Task: estimate the PBEsol+D3(BJ) result for a neutral Na-on-Li antisite in NaLiBe2P2 (P-3m1) (54-atom cell, from the pure elements) (remark: doubtful: it includes the strain energy of another functional's geometry).
Answer: formation energy E_f 0.4 eV

Q: What does PET-OMat-S (machine-learned potential) give for neutral antisite phosphorus on the copper sublattice in Cu3PS4 (#215) (32-atom cell, from the pure elements)?
A: The formation energy E_f is 1.8 eV.

Task: estimate the DFT (PBEsol) result for a neutral O interstitial in La6ZrO12 (R-3) (38-atom cell, from the pure elements).
Answer: formation energy E_f 0.1 eV

Q: What does DFT (PBEsol) give for a neutral zirconium self-interstitial in Zr3SnTe8 (#186) (24-atom cell, from the pure elements)?
A: The formation energy E_f is -2.8 eV.

Task: estimate the r²SCAN+rVV10 result for a neutral selenium self-interstitial in Ga6Se5S (#156) (36-atom cell, from the pure elements) (remark: doubtful: it includes the strain energy of another functional's geometry).
Answer: formation energy E_f 1.9 eV

Q: What does hybrid DFT (HSE06) give for a neutral Au vacancy in Fr4AuCl3 (Cmmm) (32-atom cell, from the pure elements)?
A: The formation energy E_f is 0.7 eV.

Task: estimate the DFT (r2SCAN) result for a neutral Sr vacancy (20-fold site) in Sr3Pd8Au (C2/m) (36-atom cell, from the pure elements).
Answer: formation energy E_f 4.1 eV

Task: estimate the SevenNet-l3i5 (machine-learned potential) result for neutral antisite aluminum on the arsenic sublattice (site 1 of 4) in Ga2Al5BAs8 (#42) (32-atom cell, from the pure elements).
Answer: formation energy E_f 2.4 eV

Task: estimate the r²SCAN+D3(BJ) result for a neutral vacancy on the scandium sublattice (site 3 of 3) in ScSbSeTe2 (#1) (30-atom cell, from the pure elements) (remark: doubtful: the cell, or its vacuum, may be too small for this result).
Answer: formation energy E_f 5.1 eV

Q: What does DFT (r2SCAN) give for neutral antisite silicon on the phosphorus sublattice in La6SiP2S3 (#12) (36-atom cell, from the pure elements)?
A: The formation energy E_f is 2.3 eV.

Task: estimate the DFT (r2SCAN) result for a neutral vacancy on the platinum sublattice in WCr2PtN (#123) (40-atom cell, from the pure elements) (remark: doubtful: it includes the strain energy of another functional's geometry).
Answer: formation energy E_f 1.9 eV

Task: estimate the PET-MAD-S 1.6 (machine-learned potential) result for a neutral vacancy on the scandium sublattice (8-fold site) in Sc4BiAs2 (#11) (28-atom cell, from the pure elements).
Answer: formation energy E_f 2.1 eV